First-principles data

a-InGaZnO (In:Ga:Zn = 3:2:1) with one O atom replaced by F, first coordination shell of the O site before defect formation: Ga 1.87 Å, Zn 2.04 Å, Zn 2.09 Å, In 2.10 Å by DFT-HSE06 (remark: a learned potential made the glass; not checked against measurements; one site in one model) => transition level (+/-) below E<sub>c</sub> -0.98 eV
gas-phase reaction Ti(N(CH3)2)4 → Ti(N(CH3)2)3 + N(CH3)2 by rev-vdW-DF2//PBE0-D3(BJ) (remark: not checked against measurements) => enthalpy change for the reaction at 298 K 339.3 kJ mol⁻¹